[DFT-r2SCAN] MgMoF6 (space group #148) (remark: the magnetic order is undecided): net moment = 0.25 μB per atom